formula	case	method	remark	result
gas-phase reaction Y(NMe2)3 → Y(NMe2)2 + NMe2	-	a collision-limit estimate on PBE0-D3(BJ)	not checked against measurements	log10 of an upper bound on the high-pressure rate constant in s⁻¹ (200 °C) -16.5; log10 of an upper bound on the high-pressure rate constant in s⁻¹ (300 °C) -10.2; log10 of an upper bound on the high-pressure rate constant in s⁻¹ (400 °C) -5.8
α-quartz SiO2(0001) with 9.7 geminal silanols per nm²	etch step (*O)2Si(OH)2 + H2O(g) + H2O(g) → (*O)Si(OH)3 + *OH + H2O(g) (H2O breaking the Si-O back bond, with a second H2O as the proton's relay), 1.44 nm² cell	RPBE//r2SCAN+rVV10	not checked against measurements; a better way to the gas may need less	desorption energy of the gaseous product 0.13 eV
SiF adlayer on the Pt(111) surface	1.29 nm² surface supercell	RPBE//rev-vdW-DF2	the surface itself rearranges; at best metastable in rev-vdW-DF2; may be far too high, as forms that rebuild the surface were set aside	mean formation energy per adsorbate (9.3 per nm², against HF(g), SiH4(g) and H2(g)) -2.20 eV; mean formation energy per adsorbate (10.1 per nm², against HF(g), SiH4(g) and H2(g)) -2.03 eV
gaseous RuH2F2	name: difluorodihydridoruthenium	ωB97X-D3(BJ)	-	zero-point energy 0.518 eV; lowest harmonic wavenumber 185 cm-1; highest harmonic wavenumber 2322 cm-1